Q: What does r2SCAN meta-GGA give for Hf3Ti2Ga3 [P63/mcm] (-1.6% biaxial strain in the (0001) plane)?
A: The D(E) averaged from about 0.4 eV below to about 0.4 eV above E$_F$ is 0.597 states/eV per atom, the spin polarisation in the vicinity of the Fermi level is -6.37 % and the max. atomic spin moment m$_s$ is 0.533 μB.

Task: estimate the DFT (PBEsol) result for Ru$_3$RhCo$_2$Al$_6$ [Cm] ((001) biaxial strain, ε$_∥$ = -3.6%, ε$_⊥$ = 0) (remark: doubtful).
Answer: D(E) averaged from about 0.4 eV below to about 0.4 eV above E$_F$ 0.429 states/eV per atom

Q: What does DFT (PBE) give for PdNi$_7$Ge$_4$Si$_4$ [Pm] (biaxially strained by +0.75% in the (001) plane)?
A: The D(E) averaged from about 0.4 eV below to about 0.4 eV above E$_F$ is 0.326 states/eV per atom, the E$_{strain}$ is 0.808 meV/atom and the mean in-plane stress σ$_∥$ (positive = tensile) is 1.319 GPa.

Q: What does DFT-LDA give for WReS$_2$Se$_2$ [P$\bar{3}$m1]?
A: The D(E) averaged from about 0.4 eV below to about 0.4 eV above E$_F$ is 0.414 states/eV per atom.

Task: estimate the optB88-vdW result for HfWVC3 [P-3m1] (at 15 GPa).
Answer: D(E) averaged from about 0.4 eV below to about 0.4 eV above E$_F$ 0.410 states/eV per atom

Q: What does r2SCAN meta-GGA give for PtPdSi$_2$ [P2$_1$/m]?
A: The D(E) averaged from about 0.4 eV below to about 0.4 eV above E$_F$ is 0.241 states/eV per atom.

Q: What does DFT (PBE) give for CoNi$_3$Si$_8$ [Pmmm] (remark: doubtful)?
A: The D(E) averaged from about 0.4 eV below to about 0.4 eV above E$_F$ is 0.211 states/eV per atom.

Q: What does DFT (PBEsol) give for Lu4PdGe8 [Pmm2] (at 10 GPa)?
A: The D(E) averaged from about 0.4 eV below to about 0.4 eV above E$_F$ is 0.321 states/eV per atom.